Simulation summary

Sc2PdAu (P4/mmm) / r2SCAN meta-GGA / formation energy -0.88 eV/atom
CuCoTi (Cmcm) / r2SCAN meta-GGA / resistivity times mean free path along worst axis 16.2 ×10⁻¹⁶ Ω m²